DFT results

ordered Sc0.125Ga0.875N [Cm] by the RPA on formation and cohesion (on r²SCAN's orbitals) → atomisation energy per atom within the random phase approximation (RPA) 4.56 eV/atom, compound formation energy from RPA total energies -0.74 eV/atom
beta-NaFeO2-type MgSiN2 by the RPA on formation and cohesion (on r²SCAN's orbitals) → atomisation energy per atom within the random phase approximation (RPA) 5.16 eV/atom, compound formation energy from RPA total energies -1.32 eV/atom
orthorhombic BiNbO4 by the RPA on formation and cohesion (on r²SCAN's orbitals) → atomisation energy per atom within the random phase approximation (RPA) 5.45 eV/atom, compound formation energy from RPA total energies -2.23 eV/atom
spinel HgAl2S4 by the RPA on formation and cohesion (on r²SCAN's orbitals) → atomisation energy per atom within the random phase approximation (RPA) 3.60 eV/atom, compound formation energy from RPA total energies -1.06 eV/atom
CrAl3 [I4/mmm] by the RPA on formation and cohesion (on r²SCAN's orbitals) → atomisation energy per atom within the random phase approximation (RPA) 3.49 eV/atom, compound formation energy from RPA total energies -0.171 eV/atom; vs experiment: CrAl3 (phase not stated): formation enthalpy = -12 kcal/mol (298 K)
PdP2 [C2/c] by the RPA on formation and cohesion (on r²SCAN's orbitals) → atomisation energy per atom within the random phase approximation (RPA) 3.88 eV/atom, compound formation energy from RPA total energies -0.46 eV/atom
Sr2IrO4 [I4/mmm] by the RPA on formation and cohesion (on r²SCAN's orbitals) → atomisation energy per atom within the random phase approximation (RPA) 5.00 eV/atom, compound formation energy from RPA total energies -2.124 eV/atom
ordered ReSe0.5S1.5 [P-1] by the RPA on formation and cohesion (on r²SCAN's orbitals) → atomisation energy per atom within the random phase approximation (RPA) 4.96 eV/atom, compound formation energy from RPA total energies -0.58 eV/atom
rocksalt BaO [Fm-3m] by the RPA on formation and cohesion (on r²SCAN's orbitals) → atomisation energy per atom within the random phase approximation (RPA) 4.93 eV/atom, compound formation energy from RPA total energies -2.81 eV/atom; vs experiment: cohesive energy = 983 kJ/mol (298 K, standard enthalpy of atomisation), formation enthalpy = -558.1 kJ/mol, or -2.892 eV/atom (cubic, 293 K)
Hf3 N1 Zr1 [C2/m] by the RPA on formation and cohesion (on r²SCAN's orbitals) → atomisation energy per atom within the random phase approximation (RPA) 6.72 eV/atom
Hf1 O6 Pb2 Zr1 [R3] by the RPA on formation and cohesion (on r²SCAN's orbitals) → atomisation energy per atom within the random phase approximation (RPA) 6.03 eV/atom
Ga1 O6 Sr2 Ta1 [I4/m] by the RPA on formation and cohesion (on r²SCAN's orbitals) → atomisation energy per atom within the random phase approximation (RPA) 5.92 eV/atom, compound formation energy from RPA total energies -3.06 eV/atom
antifluorite Li2O by the RPA on formation and cohesion (on r²SCAN's orbitals) → atomisation energy per atom within the random phase approximation (RPA) 3.82 eV/atom, compound formation energy from RPA total energies -2.05 eV/atom; vs experiment: cohesive energy = 279.5 kcal/mol (atomization energy per formula unit), formation enthalpy = -597.9 kJ/mol (cubic, 298.15 K)
half-Heusler LiMgSb by the RPA on formation and cohesion (on r²SCAN's orbitals) → atomisation energy per atom within the random phase approximation (RPA) 2.56 eV/atom, compound formation energy from RPA total energies -0.72 eV/atom
scheelite-type ZrGeO4 by the RPA on formation and cohesion (on r²SCAN's orbitals) → atomisation energy per atom within the random phase approximation (RPA) 6.10 eV/atom
NiAs-type NiBi by the RPA on formation and cohesion (on r²SCAN's orbitals) → atomisation energy per atom within the random phase approximation (RPA) 3.44 eV/atom, compound formation energy from RPA total energies -0.052 eV/atom; vs experiment: formation enthalpy = -7.7 kJ/mol (hexagonal, 298 K)
LiClO4·3H2O [P63mc] by the RPA on formation and cohesion (on r²SCAN's orbitals) → atomisation energy per atom within the random phase approximation (RPA) 3.11 eV/atom, compound formation energy from RPA total energies -0.858 eV/atom; vs experiment: formation enthalpy = -1298 kJ/mol for LiClO4(H2O)3 (hexagonal)
B2 Li4 O5 [C2/c] by the RPA on formation and cohesion (on r²SCAN's orbitals) → atomisation energy per atom within the random phase approximation (RPA) 5.13 eV/atom, compound formation energy from RPA total energies -2.48 eV/atom
double perovskite Ca3TeO6 by the RPA on formation and cohesion (on r²SCAN's orbitals) → atomisation energy per atom within the random phase approximation (RPA) 4.82 eV/atom, compound formation energy from RPA total energies -2.65 eV/atom
tetragonal SrHfO3 by the RPA on formation and cohesion (on r²SCAN's orbitals) → atomisation energy per atom within the random phase approximation (RPA) 6.71 eV/atom, compound formation energy from RPA total energies -3.66 eV/atom; vs experiment: SrHfO3 (Pnma): formation enthalpy = -426.26 kcal/mol (298 K)
Li4SrP2 [R-3m] by the RPA on formation and cohesion (on r²SCAN's orbitals) → atomisation energy per atom within the random phase approximation (RPA) 2.96 eV/atom, compound formation energy from RPA total energies -0.97 eV/atom
Fe11 Si5 [Pm-3m] by the RPA on formation and cohesion (on r²SCAN's orbitals) → atomisation energy per atom within the random phase approximation (RPA) 4.52 eV/atom, compound formation energy from RPA total energies -0.226 eV/atom
Au2 Be1 [I4/mmm] by the RPA on formation and cohesion (on r²SCAN's orbitals) → atomisation energy per atom within the random phase approximation (RPA) 3.36 eV/atom, compound formation energy from RPA total energies -0.109 eV/atom
As5 Ba8 H1 [I-4] by the RPA on formation and cohesion (on r²SCAN's orbitals) → atomisation energy per atom within the random phase approximation (RPA) 3.40 eV/atom
Hf3 N1 Ta1 [Pm-3m] by the RPA on formation and cohesion (on r²SCAN's orbitals) → atomisation energy per atom within the random phase approximation (RPA) 7.06 eV/atom, compound formation energy from RPA total energies -0.683 eV/atom
Re1 Ta2 W1 [Fm-3m] by the RPA on formation and cohesion (on r²SCAN's orbitals) → atomisation energy per atom within the random phase approximation (RPA) 8.41 eV/atom, compound formation energy from RPA total energies -0.297 eV/atom
Mg3 S1 Se2 [Cc] by the RPA on formation and cohesion (on r²SCAN's orbitals) → atomisation energy per atom within the random phase approximation (RPA) 3.51 eV/atom, compound formation energy from RPA total energies -1.58 eV/atom
chalcopyrite AgInSe2 by the RPA on formation and cohesion (on r²SCAN's orbitals) → atomisation energy per atom within the random phase approximation (RPA) 2.99 eV/atom; vs experiment: cohesive energy = 3.122 eV per atom (heat of atomization)
Mg3ZnS4 [P-43m] by the RPA on formation and cohesion (on r²SCAN's orbitals) → atomisation energy per atom within the random phase approximation (RPA) 3.55 eV/atom, compound formation energy from RPA total energies -1.532 eV/atom
CaB4 [P4/mbm] by the RPA on formation and cohesion (on r²SCAN's orbitals) → atomisation energy per atom within the random phase approximation (RPA) 5.20 eV/atom, compound formation energy from RPA total energies -0.42 eV/atom
Co2 Zn1 Zr3 [P4/mmm] by the RPA on formation and cohesion (on r²SCAN's orbitals) → atomisation energy per atom within the random phase approximation (RPA) 4.79 eV/atom
Cd1 F6 Pb1 [R-3] by the RPA on formation and cohesion (on r²SCAN's orbitals) → atomisation energy per atom within the random phase approximation (RPA) 3.13 eV/atom, compound formation energy from RPA total energies -2.09 eV/atom